With DFT (r2SCAN), we obtain for a (001)-oriented surface of Sr2RhO5 in P2_1/c (remark: may be polar) a surface energy of 0.70 J/m2.

With DFT (r2SCAN), we obtain for the (116) surface of ThFe2Ge2 in I4/mmm a surface energy of 1.34 J/m2.

Calculations on a (10-12)-oriented surface of Lu2Fe3Co4B3 in P6/mmm with DFT (r2SCAN) yield a surface energy of 2.55 J/m2.

With DFT (r2SCAN), we obtain for the (0001) surface of LiZr2N3 in P-3m1 a surface energy of 0.79 J/m2.